* Zn2TeSe (P-4m2): HSEsol calculated minimum direct band gap 1.88 eV, calculated band gap including spin-orbit coupling 1.62 eV, mass per unit volume 5.59 g cm⁻³, energy relative to the most stable decomposition products 25 meV per atom; vs measured: ZnSe0.5Te0.5 (alloy, F-43m): band gap = 2.3 eV